At the r2SCAN+D3(BJ) level, the (100) surface of Al3P2As (I-4m2) (9.9 Å film) shows a conduction band minimum below the vacuum level of 4.59 eV.
At the DFT-PBEsol level, Hf3 O8 V1 (C222) shows an average volume per atom of 13.0 Å3/atom.
According to DFT (LDA), a (100)-oriented surface of Ga1 In1 Sb2 (Pmn21) (film thickness 6.6 Å) has a surface formation energy of 0.52 J/m².
According to DFT-PBE, a neutral Ta vacancy defect in C1 N2 Ta6 (P312) (27-atom host supercell) has a density of states within about 0.4 eV of the Fermi energy of 0.372 states/eV per atom.
At the DFT-PBEsol level, O-site P in Ag1 Cs1 O1 (I4/mmm) (on 1 of 12 sublattice sites) (remark: doubtful) shows a substitution energy E_sub of 2.78 eV.
According to DFT-PBEsol, the (110) surface of zinc-blende SiGe (F-43m) (3.9 Å film, hydrogen-capped) has a conduction band minimum below the vacuum level of 2.89 eV.
According to DFT-PBEsol, Al1 Co6 Fe4 Ga1 (I4/mmm) has a density of states within about 0.4 eV of the Fermi energy of 0.544 states/eV per atom, a degree of spin polarisation around E_F of -29.69 % and a highest spin magnetic moment among all atomic sites of 2.788 Bohr magnetons.
According to AM05, a (010)-oriented surface of ditantalum pentoxide (Pmmn) (film thickness 13.0 Å) has an E_vac − E_VBM of 5.41 eV.
According to revPBE+D3(BJ), Cd5 Hg1 S3 Te3 (Pm) has a hole effective mass (harmonic mean over directions) of 0.165 m0.
According to DFT-PBE, Ge1 N4 Si1 Sn1 (P21/m) has a m_e* of 0.28 m0.
According to DFT-PBEsol, lithium aluminum disulfide (R3m) has a cell length a of 3.761 Å and a length of lattice vector c of 19.25 Å.
At the rev-vdW-DF2 level, Sn-site Ga in herzenbergite (stannous sulfide) (6.25% Ga-doped) (remark: doubtful) shows a total magnetic moment per cell of 0.333 Bohr magnetons and a highest spin magnetic moment among all atomic sites of 0.086 Bohr magnetons.
At the PET-OMat-S (machine-learned potential) level, Ag2 Li1 (P-3m1) shows an elastic tensor component C44 of 16.10 GPa.
According to HSE06@PBE, a (010)-oriented surface of Al1 In2 N3 (Imm2) (film thickness 10.2 Å) has a calculated lowest direct band-gap energy E_dir of 1.690 eV.
At the PET-MAD-S 1.6+D3(BJ) (machine-learned potential) level, a (010)-oriented surface of Al1 As2 Ga1 (Cm) (film thickness 9.9 Å) shows a surface formation energy of 0.84 J/m².
At the DFT-PBE level, a (100)-oriented surface of La2 Sb1 (I4/mmm) (film thickness 4.7 Å) shows a mean nearest-neighbour (NN) spacing of 3.228 Å, a film thickness t from the outermost nuclear positions of 3.207 Å and a shortest interatomic distance of 3.193 Å.